{"compound": "HfTaTi2O8", "space_group": "C2/m", "system": "with the lattice vectors of HfTaNb2O8", "method": "PBEsol", "magnetic moment [μ_B/atom]": 0.1}
{"compound": "MgScAg2", "space_group": "P4/mmm", "system": "with the lattice vectors of MgYAg2", "method": "PBEsol", "C13 [GPa]": 37.08, "C33 [GPa]": 66.68, "C44 [GPa]": 31.62, "Poisson's ratio (Hill)": 0.281, "longitudinal wave speed c_L in a polycrystal [km s⁻¹]": 3.664, "polycrystalline transverse sound velocity [km s⁻¹]": 2.023}
{"compound": "Hf2NbSe6", "space_group": "C2/m", "method": "r2SCAN+D3(BJ)", "density of electronic states g(E) within roughly 0.2 eV on either side of the Fermi level [states/eV per atom]": 0.348}
{"compound": "Rb3TeO3F3", "space_group": "R3", "system": "with the lattice vectors of Cs3TeO3F3", "method": "r2SCAN0", "computed energy band gap [eV]": 5.4}